## ordered Hf0.5Zr0.5O2 (Pc, monoclinic), lanthanum atom occupying a zirconium lattice site (La(Zr)), M_tot = 1 μ_B at q = 0, M_tot = 0 μ_B at q = -1
HSE results
remark: the same atoms are lower as another defect; from an extrapolated curve; such barriers missed their lab check, and real ones can be far lower
Marcus electron-capture barrier, q = 0: 2.37 eV

## zinc-blende GaAs (F-43m), Te on As's site next to a vacancy of Ga, net spin 2 μB at charge 0 and 1 μB at charge -1
r²SCAN results
remark: the carrier changes its orbital on the way; depends on the cell's size; such barriers missed their lab check, and real ones can be far lower
Marcus electron-capture barrier, q = 0: 1.34 eV
nonradiative hole capture barrier in the Marcus approximation, charge state -1 before capture: 0.04 eV

## tetragonal rutile SnO2, yttrium atom occupying a tin lattice site (Y(Sn)), M_tot = 1 μ_B at q = 0, M_tot = 0 μ_B at q = -1
HISS results
remark: from an extrapolated curve; such barriers missed their lab check, and real ones can be far lower
Marcus electron-capture barrier, q = 0: 0.38 eV
classical activation energy for hole capture at charge -1, from the CC diagram: 0.01 eV
nonradiative hole capture barrier in the Marcus approximation, charge state -1 before capture: 0.01 eV

## GaN, missing gallium atom neighboring an indium atom occupying a gallium lattice site (V(Ga)–In(Ga)), M_tot = 3 μ_B at q = 0, M_tot = 2 μ_B at q = -1
DD-r2SCAN results
remark: the spin is unsure; other motions may carry the capture; the carrier moves to other atoms on the way, and a lower barrier may exist; such barriers missed their lab check, and real ones can be far lower
nonradiative hole capture barrier in the Marcus approximation, charge state -1 before capture: 0.48 eV

## cubic diamond (C), interstitial hydrogen neighboring a substitutional silicon impurity (H(i)–Si(C)), N↑ − N↓ equivalent to 1 μB at q = 0 and 0 μB at q = -1, higher-lying local minimum at q = 0
HSE results
remark: the pair isn't bound at some charges; such barriers missed their lab check, and real ones can be far lower
Marcus electron-capture barrier, q = 0: 1.67 eV

## Si, substitutional sulfur impurity neighboring a substitutional bismuth impurity (S(Si)–Bi(Si)), M_tot = 0 μ_B at q = +1, M_tot = 1 μ_B at q = 0
DD-r2SCAN results
remark: it has rearranged away from the named sites; such barriers missed their lab check, and real ones can be far lower
Marcus electron-capture barrier, q = +1: 0.12 eV

## θ-Al2O3 (C2/m, monoclinic), nitrogen atom occupying an oxygen lattice site (N(O)), at the O site with 3 Al neighbors (average distance 1.83 Å), spin moment 1 μB in the +2 charge state and 0 μB in the +1 charge state, with the +1 charge state in a metastable structure
DD-r2SCAN results
remark: such barriers missed their lab check, and real ones can be far lower
Marcus electron-capture barrier, q = +2: 1.69 eV
classical activation energy for hole capture at charge +1, from the CC diagram: 0.06 eV
nonradiative hole capture barrier in the Marcus approximation, charge state +1 before capture: 0.09 eV

## monoclinic ZrO2 (P2_1/c, monoclinic), gold atom occupying a zirconium lattice site (Au(Zr)), M_tot = 1 μ_B at q = 0, M_tot = 0 μ_B at q = -1
HSE results
remark: one charge is never the lowest (negative U); from an extrapolated curve; such barriers missed their lab check, and real ones can be far lower
Marcus electron-capture barrier, q = 0: 1.44 eV

## 4H-SiC, interstitial oxygen (O(i)), N↑ − N↓ equivalent to 1 μB at q = +1 and 0 μB at q = 0, higher-lying local minimum at q = 0
r²SCAN results
remark: other motions may carry the capture; from an extrapolated curve; such barriers missed their lab check, and real ones can be far lower
Marcus electron-capture barrier, q = +1: 0.32 eV

## bixbyite In2O3 (Ia-3, cubic), oxygen–indium divacancy (V(O)–V(In)), 6-coordinate In site, mean In–O bond length 2.19 Å, spin-only moments 2 μB (charge +3) and 1 μB (charge +2)
HSE results
remark: the same atoms are lower as another defect; such barriers missed their lab check, and real ones can be far lower
Marcus electron-capture barrier, q = +3: 0.42 eV

## beta-Si3N4 (P6_3/m, hexagonal), phosphorus atom occupying a silicon lattice site neighboring a germanium atom occupying a silicon lattice site (P(Si)–Ge(Si)), N↑ − N↓ equivalent to 0 μB at q = -1 and 1 μB at q = -2, higher-lying local minimum at q = -2
r²SCAN results
remark: it has rearranged away from the named sites; one charge is never the lowest (negative U); from an extrapolated curve; such barriers missed their lab check, and real ones can be far lower
Marcus electron-capture barrier, q = -1: 0.19 eV
nonradiative hole capture barrier in the Marcus approximation, charge state -2 before capture: 2.24 eV

## AlN, missing aluminum atom neighboring a magnesium atom occupying an aluminum lattice site (V(Al)–Mg(Al)), M_tot = 2 μ_B at q = -2, M_tot = 1 μ_B at q = -3
DD-r2SCAN results
remark: the pair isn't bound at some charges; such barriers missed their lab check, and real ones can be far lower
Marcus electron-capture barrier, q = -2: 1.67 eV
nonradiative hole capture barrier in the Marcus approximation, charge state -3 before capture: 2.06 eV

## Ge, boron–vacancy pair (V(Ge)–B(Ge)), M_tot = 0 μ_B at q = -1, M_tot = 1 μ_B at q = -2
HSE results
remark: the spin is unsure; the pair isn't bound at some charges; other motions may carry the capture; depends on the cell's size; such barriers missed their lab check, and real ones can be far lower
nonradiative hole capture barrier in the Marcus approximation, charge state -2 before capture: 0.40 eV

## alpha-quartz SiO2 (P3221), C on Si's site next to interstitial F, net spin 1 μB at charge -2 and 0 μB at charge -3
DD-r2SCAN results
remark: it has rearranged away from the named sites; a lower electronic state was found; the pair isn't bound at some charges; an unsure charge correction; the carrier changes its orbital on the way; one vibration describes it poorly; such barriers missed their lab check, and real ones can be far lower
Marcus electron-capture barrier, q = -2: 0.40 eV
nonradiative hole capture barrier in the Marcus approximation, charge state -3 before capture: 1.93 eV

## rutile TiO2 (P42/mnm), Cu on Ti's site, net spin 1 μB at charge -2 and 0 μB at charge -3
DD-r2SCAN results
remark: a lower electronic state was found; depends on the cell's size; the host also self-traps holes; such barriers missed their lab check, and real ones can be far lower
nonradiative hole capture barrier in the Marcus approximation, charge state -3 before capture: 1.79 eV

## InGaZnO4 (P2/m, monoclinic), missing gallium atom neighboring a tin atom occupying a gallium lattice site (V(Ga)–Sn(Ga)), cation-ordered structure, total magnetic moment 2 μB for q = 0 and 1 μB for q = -1
HSE results
remark: one charge is never the lowest (negative U); the spin is unsure; the carrier changes its orbital on the way; such barriers missed their lab check, and real ones can be far lower
Marcus electron-capture barrier, q = 0: 0.24 eV
nonradiative hole capture barrier in the Marcus approximation, charge state -1 before capture: 0.00 eV

## zinc-blende Si0.5Ge0.5 (F-43m, cubic), missing germanium atom neighboring a boron atom occupying a germanium lattice site (V(Ge)–B(Ge)), chemically ordered alloy, total spin moment of 0 μ_B in the -1 charge state and 1 μ_B in the -2 charge state, with the -1 state in a metastable geometry
HISS results
remark: the same atoms are lower as another defect; the spin is unsure; the pair isn't bound at some charges; such barriers missed their lab check, and real ones can be far lower
nonradiative hole capture barrier in the Marcus approximation, charge state -2 before capture: 0.43 eV

## Si2N2O (Cmc21), Ni on Si's site, net spin 3 μB at charge -1 and 2 μB at charge -2
DD-r2SCAN results
remark: such barriers missed their lab check, and real ones can be far lower
nonradiative hole capture barrier in the Marcus approximation, charge state -2 before capture: 2.36 eV

## α-quartz GeO2, magnesium atom occupying a germanium lattice site (Mg(Ge)), N↑ − N↓ equivalent to 0 μB at q = 0 and 1 μB at q = -1, higher-lying local minimum at q = -1
HSE results
remark: it has rearranged away from the named sites; one vibration describes it poorly; from an extrapolated curve; such barriers missed their lab check, and real ones can be far lower
Marcus electron-capture barrier, q = 0: 0.42 eV
nonradiative hole capture barrier in the Marcus approximation, charge state -1 before capture: 1.11 eV

## cubic Y2O3 (Ia-3), Cl on O's site, net spin 0 μB at charge +1 and 1 μB at charge 0
r²SCAN results
remark: the host also self-traps holes; from an extrapolated curve; such barriers missed their lab check, and real ones can be far lower
nonradiative hole capture barrier in the Marcus approximation, charge state 0 before capture: 1.88 eV

## monoclinic Ga2O3, cobalt atom occupying a gallium lattice site (Co(Ga)), at the Ga site with 6 O neighbors (average distance 2.00 Å), spin moment 0 μB in the 0 charge state and 1 μB in the -1 charge state, with the -1 charge state in a metastable structure
r²SCAN results
remark: the spin is unsure; a lower electronic state was found; a real capture probably passes through an excited state; the host also self-traps holes; from an extrapolated curve; such barriers missed their lab check, and real ones can be far lower
nonradiative hole capture barrier in the Marcus approximation, charge state -1 before capture: 0.67 eV

## zinc-blende GaP (F-43m), As on Ga's site, net spin 0 μB at charge 0 and 1 μB at charge -1
DD-r2SCAN results
remark: the carrier changes its orbital on the way; from an extrapolated curve; such barriers missed their lab check, and real ones can be far lower
Marcus electron-capture barrier, q = 0: 0.05 eV

## hexagonal La2O3, vanadium atom occupying a lanthanum lattice site, M_tot = 1 μ_B at q = +1, M_tot = 2 μ_B at q = 0
r²SCAN results
remark: the host also self-traps holes; such barriers missed their lab check, and real ones can be far lower
nonradiative hole capture barrier in the Marcus approximation, charge state 0 before capture: 0.39 eV

## ferroelectric orthorhombic HfO2, native oxygen interstitial (O(i)), N↑ − N↓ equivalent to 0 μB at q = +2 and 1 μB at q = +1, higher-lying local minimum at q = +1
DD-r2SCAN results
remark: a lower electronic state was found; one charge is never the lowest (negative U); the carrier changes its orbital on the way; such barriers missed their lab check, and real ones can be far lower
Marcus electron-capture barrier, q = +2: 0.19 eV
classical activation energy for hole capture at charge +1, from the CC diagram: 0.01 eV
nonradiative hole capture barrier in the Marcus approximation, charge state +1 before capture: 0.04 eV

## zircon-type HfSiO4, silicon on the hafnium site (Si(Hf)), M_tot = 0 μ_B at q = 0, M_tot = 1 μ_B at q = -1
HISS results
remark: other motions may carry the capture; such barriers missed their lab check, and real ones can be far lower
nonradiative hole capture barrier in the Marcus approximation, charge state -1 before capture: 1.28 eV

## MgO, boron atom occupying a magnesium lattice site (B(Mg)), M_tot = 1 μ_B at q = 0, M_tot = 0 μ_B at q = -1
HSE results
remark: one vibration describes it poorly; from an extrapolated curve; such barriers missed their lab check, and real ones can be far lower
Marcus electron-capture barrier, q = 0: 0.41 eV

## tetragonal SrTiO3 (I4/mcm, tetragonal), cobalt atom occupying a titanium lattice site (Co(Ti)), N↑ − N↓ equivalent to 3 μB at q = 0 and 4 μB at q = -1, higher-lying local minimum at q = 0
HISS results
remark: depends on the cell's size; may include a distortion of the host itself; from an extrapolated curve; such barriers missed their lab check, and real ones can be far lower
Marcus electron-capture barrier, q = 0: 0.73 eV
classical activation energy for hole capture at charge -1, from the CC diagram: 0.09 eV
nonradiative hole capture barrier in the Marcus approximation, charge state -1 before capture: 0.09 eV